First-principles data

formula; space group; functional; b-axis electron effective mass [mₑ]
URb2O2I4; C2/m; r²SCAN+rVV10; 40